{"formula": "Zr2CoZn3", "sg": "R-3m", "xc": "r2SCAN", "reflectance (450 nm) [%]": 47, "reflectance (550 nm) [%]": 53, "reflectance (633 nm) [%]": 59, "reflectance (650 nm) [%]": 60}
{"formula": "Fe3Pt", "sg": "I4/mmm", "xc": "r2SCAN", "reflectance (450 nm) [%]": 58, "reflectance (550 nm) [%]": 59, "reflectance (633 nm) [%]": 63, "reflectance (650 nm) [%]": 62}
{"formula": "Y2PtCu3", "sg": "Pmm2", "xc": "r2SCAN", "reflectance (450 nm) [%]": 49, "reflectance (550 nm) [%]": 46, "reflectance (633 nm) [%]": 64, "reflectance (650 nm) [%]": 66}
{"formula": "ScNi4Sn6", "sg": "I-42m", "xc": "r2SCAN", "reflectance (450 nm) [%]": 53, "reflectance (550 nm) [%]": 57, "reflectance (633 nm) [%]": 57, "reflectance (650 nm) [%]": 56}